Calculated properties

GaInAsBi (R3m) by PBE => bulk modulus 42 GPa